First-principles data

Formula & Space group & Case & Functional & Result \\
\hline
KTlCl₂ & P-3m1 & lattice parameters set to KTlBr₂ values & HSE06 & calculated band gap 4.5 eV \\
ZrVS4 & - & sheet & LDA & density of states within about 0.2 eV of the Fermi level 0.628 states/eV per atom; spin polarisation near the Fermi level 37.10 %; largest spin moment on one atom 0.527 μB \\
Ga7AlP3As5 & Pm & +2% biaxial strain in the (001) plane & PBE & hole mass (harmonic mean over directions) 0.135 m_e \\
Al₃PAsSb & P3m1 & ε_[11-20] = -1%, uniaxial & PBE0 & calculated smallest direct gap 1.884 eV \\